First-principles data

[the study of a defect (r2SCAN, against HSE06's band edges)] rutile SnO2 (space group P42/mnm), Sb on Sn's site: defect's formation energy in mid-gap, under the growth that favours it = -1.49 eV
[the study of a defect (r2SCAN+rVV10, against HSE06's band edges)] barium copper sulfide (Ba2Cu2S3) (space group C2/m), interstitial Li: defect's formation energy in mid-gap, under the growth that favours it = 1.31 eV, interstitial's formation energy in mid-gap, from its element = -0.55 eV
[the study of a defect (r2SCAN+rVV10, against HSE06's band edges)] cadmium zinc telluride (Cd2ZnTe3) (space group Cc), vanadium replacing Cd: defect's formation energy in mid-gap, under the growth that favours it = 1.16 eV, defect's formation energy in mid-gap on its cheapest site, under the growth that favours it = 1.16 eV
[the study of a defect (r2SCAN+rVV10, against HSE06's band edges)] NbFeSb half-Heusler, Zr replacing Nb: defect's formation energy in mid-gap, under the growth that favours it = 0.35 eV
[the study of a defect (r2SCAN, against HSE06's band edges)] chalcopyrite ZnGeP2, Si replacing P: defect's formation energy in mid-gap, under the growth that favours it = 1.25 eV
[the study of a defect (r2SCAN+rVV10, against HSE06's band edges)] MgHgSeS (space group R3m), N on Se's site: defect's formation energy in mid-gap, under the growth that favours it = 3.30 eV
[the study of a defect (r2SCAN+rVV10, against HSE06's band edges, with one trapped carrier's self-interaction removed)] Cd4Te3Se (space group Pmm2), Bi on Se's site: defect's formation energy in mid-gap, under the growth that favours it = 1.03 eV
[the study of a defect (r2SCAN, against HSE06's band edges)] Si, Rh substitutional: defect's formation energy in mid-gap, under the growth that favours it = 2.20 eV
[the study of a defect (r2SCAN, against HSE06's band edges)] α-SrGeO3, interstitial P: defect's formation energy in mid-gap, under the growth that favours it = 4.34 eV, interstitial's formation energy in mid-gap, from its element = 1.29 eV
[the study of a defect (r2SCAN, against HSE06's band edges, with one trapped carrier's self-interaction removed)] ordered Ge0.5Si0.5O2 (space group P3121), Al replacing Si: defect's formation energy in mid-gap, under the growth that favours it = 0.99 eV
[the study of a defect (r2SCAN, against HSE06's band edges)] MgIn2N2 (space group R-3m), interstitial H: defect's formation energy in mid-gap, under the growth that favours it = 0.25 eV
[the study of a defect (r2SCAN, against HSE06's band edges, with one trapped carrier's self-interaction removed)] Mg2GeO4 (space group Fd-3m), Li replacing Ge: defect's formation energy in mid-gap, under the growth that favours it = 5.23 eV
[the study of a defect (r2SCAN, against HSE06's band edges)] Al2Si2O7 (space group C2/c), interstitial Au: defect's formation energy in mid-gap, under the growth that favours it = 4.33 eV, mid-gap cost of interstitial Au from its element = 4.33 eV
[the study of a defect (r2SCAN+rVV10, against HSE06's band edges)] strontium palladium arsenide (Sr3PdAs2) (space group Pnma), interstitial Co: defect's formation energy in mid-gap, under the growth that favours it = 1.72 eV, interstitial's formation energy in mid-gap, from its element = 1.72 eV
[the study of a defect (r2SCAN, against HSE06's band edges)] 3C-SiC, interstitial Al: defect's formation energy in mid-gap, under the growth that favours it = 4.38 eV, interstitial's formation energy in mid-gap, from its element = 4.38 eV
[the study of a defect (r2SCAN+rVV10, against HSE06's band edges)] ordered Sn0.75Ge0.25Te (space group R3m), interstitial Cu: defect's formation energy in mid-gap, under the growth that favours it = 1.33 eV, interstitial's formation energy in mid-gap, from its element = 1.20 eV